Calculated properties

ωB97X-D3(BJ) predicts that the ligand-exchange pathway from RhCl3 + SiH2Cl2 to RhHCl2 + SiHCl3 in the gas phase (remark: a ground state's spin is unsure) has a R_Rh–Cl (reacting bond in reactant 1) of 2.16 Å, a BO_Mayer(Rh–Cl) of the reacting bond in reactant 1 of 1.09 and a Hirshfeld atomic charge on rhodium in reactant 1 of 0.47 e. optB88-vdW//rev-vdW-DF2 predicts that the reaction cyclo[CCH2CHCHCHCHCH2CH]* → cyclo[CCCH2CHCHCHCHCH2]* + H* on Al/Cu-terminated θ-CuAl2(101) (remark: not checked against measurements; the surface itself rearranges) has a reaction energy with each species adsorbed separately of 0.31 eV. PBEsol ΔSCF on r²SCAN+rVV10 geometries gives a C atom (in C2H2; bonded to H and C, and to Ge of the surface) of reacted C2H2 (inserted into a surface Ge-Si bond) on (2×1)-reconstructed Si0.5Ge0.5(100) with each dimer atom capped by a single H (adsorbate coverage of 0.82 per nm²) (remark: one random arrangement of the alloy; other products may be lower; less sure, as electrons probably drifted into a level that the hole pulls down) an EB(C 1s) (adsorbate-free surface E_vac = 0, calibrated to one experimental line) of 288.57 eV. harmonic transition-state theory on optB88-vdW//rev-vdW-DF2 predicts that the reaction Al(CH3)F2* → Al(CH3)F* + F* on Al-terminated D023-ZrAl3(110) (remark: the same calculation in rev-vdW-DF2 missed its lab check on barriers) has a log10 of the rate constant of the forward reaction in s⁻¹ at 200 °C of 8.5, a log10 of the rate constant of the forward reaction in s⁻¹ at 300 °C of 9.4, a log10 of the rate constant of the forward reaction in s⁻¹ at 400 °C of 10.0, a log10 of the reverse rate constant in s⁻¹ at 300 °C, per site at unit coverages of 11.1 and a log10 of the probability of reaction per surface impingement from the gas at 300 °C of 0.0. HSE06 ΔSCF on r²SCAN+rVV10 geometries gives a C atom (in a molecule with no bond to the surface; bonded to 3 C and Ru; one of 2 alike) of intact adsorbed Ru(EtCp)2 on hydroxyl-terminated α-Al2O3(0001) at a bridging OH coverage of 15.3 nm⁻² (adsorbate coverage of 0.73 per nm²) (remark: its lab check passed, but had no case like this) an EB(C 1s) (adsorbate-free surface E_vac = 0, calibrated to one experimental line) of 289.20 eV. transition-state theory with Eckart tunneling on r²SCAN-D4//ωB97X-D3(BJ) gives the gas-phase formation of Ge(OCH3)4 and HCl from GeCl(OCH3)3 and CH3OH by protonolysis (remark: the same calculation in ωB97M-V missed its lab check on rates) a log10 k at 100 °C (high-pressure limit, k in cm³ molecule⁻¹ s⁻¹) of -21.1, a log10 k at 200 °C (high-pressure limit, k in cm³ molecule⁻¹ s⁻¹) of -19.8, a log10 k at 300 °C (high-pressure limit, k in cm³ molecule⁻¹ s⁻¹) of -18.9 and a log10 k at 400 °C (high-pressure limit, k in cm³ molecule⁻¹ s⁻¹) of -18.2. ωB97M-V/SMD//B3LYP-D4 gives the second TS for breaking the Si-Si bond of Si(SiH3)3-SiH3 (model cluster for silicon) by NH2O⁻ in water (3 further explicit waters, etchant at 1 mol/L, associative path; at this point: Si-Si breaks) a WBI of the Si–Si bond to the leaving group of 0.09, an intrinsic atomic orbital partial charge on the central silicon atom of 0.47 e and a partial charge on the leaving silicon from intrinsic atomic orbital analysis of -0.27 e. PW6B95-D3(BJ)//ωB97X-D3(BJ) gives the gas-phase oxidative addition TaHCp2 + N2H4 → TaH(NH2)2Cp2 (remark: the same calculation in ωB97M-V missed its lab check on transition metals' reaction enthalpies; strong spin-orbit coupling is left out) a ΔH_rxn at 298 K of -262.3 kJ/mol. r²SCAN gives interstitial Cl in WN (Pm-3m) (Cl takes a site of N and pushes that atom out, under 1 bar of Cl2, if no compound forms) (remark: not checked against measurements; the lowest interstitial has a host atom off its site, which may take a high barrier to reach; in the undisturbed crystal it would dissolve less, bind to vacancies much more strongly and perhaps move faster) a log10 of the chlorine solubility (atoms per host atom) at 100 °C of -45.1, a log10 of the chlorine solubility (atoms per host atom) at 400 °C of -26.9 and a log10 of the chlorine solubility (atoms per host atom) at 800 °C of -18.4. r²SCAN+rVV10 predicts that a Cl atom (in Cl3Si; bonded to Si; one of 6 alike) of the adsorbed product of the step Si2Cl6 → SiCl3* + SiCl3* (SiCl3 = trichlorosilyl) on clean GaAs(110) (adsorbate coverage of 0.74 per nm²) (remark: the product may have lower forms) has a bonded Cl–Si distance of 2.13 Å and a vertical position with respect to the top non-H surface atom prior to adsorption of 1.7 Å. rev-vdW-DF2 predicts that a 2-atom Ru cluster on α-cristobalite SiO2(101) with 4.9 Cl per nm² (lowest form found, unreacted with the surface) (remark: the same calculation in r2SCAN+rVV10 missed its lab check; may include a change of the surface itself; rests on an intact structure that is metastable against reacting with the surface; the flat form may be barely stable, or a saddle; its magnetic state differs between methods) has a binding energy per atom relative to isolated adatoms (positive = bound) of 1.10 eV and a ΔE for detaching one adatom to infinite separation on the surface of 2.20 eV. r²SCAN+rVV10 predicts that mono-H-terminated Ge(100)-(2×1) (one H bonded to each dimer atom) following adsorption of 1.6 HCl per nm² (surface unit cell of 1.28 nm²) (remark: a rebuilt layer, which a real surface needn't reach) has an avg. Bader partial charge prior to modification, surface Ge binding 1 added Cl of 0.31 e, a post-modification mean Bader charge of surface Ge bound to 1 added Cl of 0.47 e, a pre-modification average Ge–Ge back-bond distance (bonds that remain unbroken) at surface Ge sites that bind 1 added Cl of 2.463 Å and a mean interatomic distance along intact Ge–Ge back bonds in the modified surface, for surface Ge binding 1 added Cl of 2.476 Å.